First-principles data

When an ordered alloy formed by replacing 1 out of every 4 Al atoms with Ga in AlN (P6<sub>3</sub>mc, no. 186) (wurtzite phase, neutral Al<sub>3</sub>GaN<sub>4</sub> cell with P3m1 symmetry, Ga ordered in complete (0001) layers, under uniaxial tensile stress along [0001]) is calculated with r2SCAN, the separation of the gallium–nitrogen neighbours most extended by the load at 0% applied tensile strain is 1.969 Å, the separation of the gallium–nitrogen neighbours most extended by the load at 1% applied tensile strain is 1.979 Å, the separation of the gallium–nitrogen neighbours most extended by the load at 2.5% applied tensile strain is 1.994 Å, the separation of the gallium–nitrogen neighbours most extended by the load at 5% applied tensile strain is 2.026 Å, the separation of the gallium–nitrogen neighbours most extended by the load at 7.5% applied tensile strain is 2.072 Å and the separation of the gallium–nitrogen neighbours most extended by the load at 10% applied tensile strain is 2.125 Å.

We ran r2SCAN on GaN (P6<sub>3</sub>mc, no. 186) (WZ, [2-1-10] tension, other σ<sub>ij</sub> = 0) and found that its separation of the gallium–nitrogen neighbours most extended by the load at 12.5% applied tensile strain is 2.040 Å, its separation of the gallium–nitrogen neighbours most extended by the load at 15% applied tensile strain is 2.063 Å, its separation of the gallium–nitrogen neighbours most extended by the load at 17.5% applied tensile strain is 2.087 Å, its separation of the gallium–nitrogen neighbours most extended by the load at 20% applied tensile strain is 2.111 Å, its separation of the gallium–nitrogen neighbours most extended by the load at 22.5% applied tensile strain is 2.136 Å and its separation of the gallium–nitrogen neighbours most extended by the load at 25% applied tensile strain is 2.158 Å.